Simulation summary

When a surface Ni atom (bonded to 6 Al and 4 Ni, and to Si of the adsorbate; 0.1 Å below the adsorbate-free surface's top heavy atom) beside reacted SiH3Cl (split into SiH3 (on Ni) and Cl (on Al and Ni)) on clean NiAl(110) surface (at a coverage of 1.08/nm²) is calculated with r2SCAN on r2SCAN+rVV10 geometries (remark: other products may be lower), the net Bader charge of the nickel atom in the ground state is -1.82 e and the Bader charge on core-ionised Ni, counting the hole's positive charge is -0.99 e.